Computed values

| Compound | Space group | System | Functional | Remark | Result |
|---|---|---|---|---|---|
| Ni3Pd | P-3m1 | - | DFT (PBEsol) | - | DOS near E_F (about ±0.4 eV) 1.646 states/eV per atom; spin polarization near the Fermi level -63.73 %; max. atomic spin moment m_s 0.805 μB |
| YFe3GaBi | P-6m2 | +1.5% axial strain in the [1-100] direction | DFT (PBEsol) | - | DOS near E_F (about ±0.4 eV) 0.667 states/eV per atom; max. atomic spin moment m_s 2.095 μB; strain energy 1.613 meV atom⁻¹; stress along the uniaxial loading direction (positive for tension) 2.089 GPa |
| PdMoS4 | Imma | - | r2SCAN+rVV10 | - | DOS near E_F (about ±0.4 eV) 0.548 states/eV per atom |
| Ta3Nb4N7 | C2/m | - | MS2 | - | DOS near E_F (about ±0.4 eV) 0.374 states/eV per atom |
| InAgO | Cmme | - | DFT (LDA) | - | DOS near E_F (about ±0.4 eV) 0.129 states/eV per atom |
| TaHfC2 | P-6 | using the TaNbC2 cell parameters | DFT (PBE) | - | DOS near E_F (about ±0.4 eV) 0.514 states/eV per atom |
| ZrTiTaN3 | P-3m1 | P-3m1 configuration, 33% heteroatomic pairs | DFT (PBEsol) | - | DOS near E_F (about ±0.4 eV) 0.394 states/eV per atom; relative energy E_rel (reference: P3m1 ordering) -0.241 meV atom⁻¹ |
| HfPtTi | Pnma | pressure: 10 GPa | DFT (PBE) | - | DOS near E_F (about ±0.4 eV) 0.933 states/eV per atom |
| TiTa2NbAl12 | Pmmm | +6.75% shear strain between [010] and [001] | rSCAN | - | DOS near E_F (about ±0.4 eV) 0.234 states/eV per atom |
| Mn3AlC | Pm-3m | spin-restricted | WC | - | DOS near E_F (about ±0.4 eV) 1.581 states/eV per atom |
| ZrHf5N6 | C2/m | - | DFT (PBEsol) | - | DOS near E_F (about ±0.4 eV) 0.294 states/eV per atom |
| Mg2Pt | P6222 | +2% (10-10) biaxial strain, out-of-plane dimension fixed | DFT (PBEsol) | - | DOS near E_F (about ±0.4 eV) 0.359 states/eV per atom; strain energy 8.851 meV atom⁻¹; mean in-plane stress (negative in compression) 3.651 GPa |
| W3AlC2 | P63/mmc | +2.25% (0001) biaxial strain, out-of-plane dimension fixed | DFT (LDA) | - | DOS near E_F (about ±0.4 eV) 0.615 states/eV per atom; mean in-plane stress (negative in compression) 12.74 GPa |
| NiVTe4 | P21/m | -2.4% axial strain in the [010] direction | DFT (PBEsol) | - | DOS near E_F (about ±0.4 eV) 0.590 states/eV per atom; strain energy 1.937 meV atom⁻¹; stress along the uniaxial loading direction (positive for tension) -1.349 GPa |
| Pt5Se4 | P21/c | -4.5% biaxial strain in the (001) plane | WC | - | DOS near E_F (about ±0.4 eV) 0.308 states/eV per atom |
| AgFeGa4Se8 | C2 | sheared by +6.75% between the [010] and [100] axes | DFT (PBE) | - | DOS near E_F (about ±0.4 eV) 0.361 states/eV per atom; spin polarization near the Fermi level -6.12 %; max. atomic spin moment m_s 3.216 μB; strain energy 7.848 meV atom⁻¹; τ 1.491 GPa |
| ScRu2 | P63/mmc | +2.25% biaxial strain in the (10-10) plane | DFT (PBEsol) | - | DOS near E_F (about ±0.4 eV) 0.997 states/eV per atom; strain energy 11.08 meV atom⁻¹; mean in-plane stress (negative in compression) 5.171 GPa |
| MoTaS3Se | P-6m2 | using the MoReS3Se cell parameters | DFT (PBE) | doubtful: the average over energy may be far from the value at the Fermi level itself, and can even change the other way | DOS near E_F (about ±0.4 eV) 0.404 states/eV per atom |
| YSc4AlN6 | P4mm | +2% biaxial strain in the (001) plane | DFT (PBEsol) | doubtful: the average over energy may be far from the value at the Fermi level itself, and can even change the other way | DOS near E_F (about ±0.4 eV) 0.033 states/eV per atom |
| CaTi4O8 | R-3m | - | DFT (r2SCAN) | - | DOS near E_F (about ±0.4 eV) 0.456 states/eV per atom |
| PtCrO2 | C2/m | - | DFT (PBE) | - | DOS near E_F (about ±0.4 eV) 0.185 states/eV per atom; max. atomic spin moment m_s 2.674 μB |
| Cu2CdSnO4 | P312 | +3% biaxial strain in the (10-10) plane, other dimensions held | DFT (LDA) | - | DOS near E_F (about ±0.4 eV) 0.214 states/eV per atom |
| ZrTiVN3 | P-3m1 | P-3m1 order with 33% unlike pairs | DFT (PBE) | - | DOS near E_F (about ±0.4 eV) 0.559 states/eV per atom; relative energy E_rel (reference: P3m1 ordering) 0.685 meV atom⁻¹ |
| Au2C3I | R-3m | using the Au2O3I cell parameters | DFT (PBEsol) | - | DOS near E_F (about ±0.4 eV) 0.423 states/eV per atom |